{"formula": "Ti-Cr-Pt compound Ti2CrPt", "sg": "P4/mmm, No. 123", "case": "(100) slab, outermost layer half a plane of Ti, subsurface CrPt", "xc": "r2SCAN", "outward relaxation of surface Ti atoms relative to the slab center [Å]": -0.13}
{"formula": "Co3ZnGa2", "sg": "P4/mmm", "case": "(001) surface, ending in half a plane of Zn over Co", "xc": "r2SCAN", "outward relaxation of surface Zn atoms relative to the slab center [Å]": -0.09}
{"formula": "lanthanum cobalt gallium carbide La2Co2Ga2C", "sg": "C2/m, No. 12", "case": "(100) slab, outermost layer Ga (out of CoGa), subsurface Co (out of CoGa) and La", "xc": "r2SCAN", "outward relaxation of surface Ga atoms relative to the slab center [Å]": -0.29}
{"formula": "η2-AlCu(51-1) slab", "case": "outermost layer CuAl2, subsurface Cu3Al", "xc": "r2SCAN", "outward relaxation of surface Al atoms relative to the slab center [Å]": -0.03, "outward relaxation of surface Cu atoms relative to the slab center [Å]": -0.10}